{"formula": "InAlN₂", "sg": "P3m1", "case": "+1.5% [0001] uniaxial strain", "xc": "DFT-PBEsol", "a-axis length [Å]": 3.295, "c-axis lattice parameter [Å]": 5.530, "D_calc [g/cm3]": 5.422, "average nearest-neighbor distance ⟨dNN⟩ [Å]": 1.960, "min. Al–1NN distance [Å]": 1.878, "distance from Al to its farthest first-shell neighbor [Å]": 1.985}
{"formula": "KNaBa2Br6", "sg": "R3", "case": "-1.5% biaxial strain in the (0001) plane", "xc": "DFT-r2SCAN", "a-axis length [Å]": 7.934, "c-axis lattice parameter [Å]": 21.55, "D_calc [g/cm3]": 3.461, "average nearest-neighbor distance ⟨dNN⟩ [Å]": 3.061, "min. Ba–1NN distance [Å]": 3.182, "distance from Ba to its farthest first-shell neighbor [Å]": 3.262}
{"formula": "baddeleyite TiO₂", "case": "(001) in-plane biaxial strain of +3%", "xc": "DFT-PBEsol", "a-axis length [Å]": 4.924, "b-axis lattice constant [Å]": 5.007, "c-axis lattice parameter [Å]": 4.963, "D_calc [g/cm3]": 4.435, "average nearest-neighbor distance ⟨dNN⟩ [Å]": 1.930, "min. O–1NN distance [Å]": 1.896, "observed": "unstrained TiO2 (akaogiite, P21/c): density 4.72 g/cm³"}
{"formula": "hexagonal GeSb₄Te₇", "sg": "P3̄m1", "xc": "r2SCAN+rVV10", "a-axis length [Å]": 4.269, "c-axis lattice parameter [Å]": 24.07, "D_calc [g/cm3]": 6.349, "average nearest-neighbor distance ⟨dNN⟩ [Å]": 3.006, "min. Sb–1NN distance [Å]": 2.993, "distance from Sb to its farthest first-shell neighbor [Å]": 3.175, "observed": "a = 4.21, c = 23.65 Å (hexagonal), density 6.503 g/cm³ (trigonal, calculated from lattice parameters)"}
{"formula": "Ag₂ZnSnSTe₃", "sg": "Cm", "xc": "DFT-r2SCAN", "a-axis length [Å]": 8.477, "b-axis lattice constant [Å]": 8.708, "c-axis lattice parameter [Å]": 7.674, "D_calc [g/cm3]": 5.714, "average nearest-neighbor distance ⟨dNN⟩ [Å]": 2.539, "β (conventional cell) [deg]": 123.3}
{"formula": "Sn₅Ge₄Si₃", "sg": "Cm", "xc": "DFT-r2SCAN", "a-axis length [Å]": 15.76, "b-axis lattice constant [Å]": 4.209, "c-axis lattice parameter [Å]": 10.13, "D_calc [g/cm3]": 4.978, "average nearest-neighbor distance ⟨dNN⟩ [Å]": 2.533, "β (conventional cell) [deg]": 106.0}
{"formula": "Ca₂Co₄B₄ON", "sg": "Cmmm", "case": "+1.2% [100] uniaxial strain", "xc": "DFT-r2SCAN", "a-axis length [Å]": 4.938, "b-axis lattice constant [Å]": 10.28, "c-axis lattice parameter [Å]": 4.872, "D_calc [g/cm3]": 5.226, "average nearest-neighbor distance ⟨dNN⟩ [Å]": 1.828, "min. O–1NN distance [Å]": 1.561}
{"formula": "CuInTe2", "sg": "I-42d", "case": "-1.5% biaxial strain in the (110) plane", "xc": "DFT-HSE06", "a-axis length [Å]": 6.240, "c-axis lattice parameter [Å]": 12.34, "D_calc [g/cm3]": 5.995, "average nearest-neighbor distance ⟨dNN⟩ [Å]": 2.639, "min. Cu–1NN distance [Å]": 2.588, "distance from Cu to its farthest first-shell neighbor [Å]": 2.599, "observed": "unstrained CuInTe2 (chalcopyrite, I-42d): density 6.1 g/cm³; unstrained CuInTe2 (tetragonal, I-42d): a = 6.179, c = 12.36 Å"}
{"formula": "Mg₅S₂Te₃", "sg": "I4̄m2", "xc": "DFT-r2SCAN", "a-axis length [Å]": 4.397, "c-axis lattice parameter [Å]": 29.77, "D_calc [g/cm3]": 3.280, "average nearest-neighbor distance ⟨dNN⟩ [Å]": 2.634}
{"formula": "Hf₃ZrSe₈", "sg": "P3̄m1", "case": "external pressure of 2 GPa", "xc": "r2SCAN+rVV10", "a-axis length [Å]": 3.726, "c-axis lattice parameter [Å]": 23.97, "D_calc [g/cm3]": 7.252, "average nearest-neighbor distance ⟨dNN⟩ [Å]": 2.661, "min. Hf–1NN distance [Å]": 2.657, "distance from Hf to its farthest first-shell neighbor [Å]": 2.657}
{"formula": "BeO", "sg": "P4₂/mnm", "xc": "DFT-HSE06", "a-axis length [Å]": 4.597, "c-axis lattice parameter [Å]": 2.678, "D_calc [g/cm3]": 2.935, "average nearest-neighbor distance ⟨dNN⟩ [Å]": 1.612, "min. Be–1NN distance [Å]": 1.612, "distance from Be to its farthest first-shell neighbor [Å]": 1.665, "observed": "a = 4.75, c = 2.74 Å (β), density 2.69 g/cm³ (β, tetragonal, theoretical density, high-temperature phase)"}
{"formula": "Si₆GeSn₅", "sg": "P3m1", "xc": "DFT-r2SCAN", "a-axis length [Å]": 4.181, "c-axis lattice parameter [Å]": 20.75, "D_calc [g/cm3]": 4.411, "average nearest-neighbor distance ⟨dNN⟩ [Å]": 2.485}